Simulation summary

When the reaction O-H* + AlMe3 → O-AlMe2* + CH4 (AlMe3 = trimethylaluminium) at a full inhibitor layer of (dimethylamino)trimethylsilane (bound by SiMe3(NMe2) + H* → SiC3H9* + C2H7N; 2.8 per nm²) on amorphous SiO$_{2}$ surface with an OH density of 4.1 nm⁻² (A = 1.45 nm² per cell) is calculated with optB88-vdW//r²SCAN+rVV10 (remark: not checked against measurements; one patch of a glass that a learned potential made; the slab has a lower form), the transition-state energy referenced to the reactants at infinite separation is 0.49 eV, the E$_{TS}$ − E$_{IS}$, with the adsorbed state as initial state (IS) is 1.17 eV, the change in transition-state energy due to the inhibitor (inhibited − uninhibited, most favorable site on each) is 1.43 eV, the ΔE$_{r}$ for forming the adsorbed products from the non-interacting reactants is -1.67 eV and the overall reaction energy, separated reactants to separated products is -1.72 eV.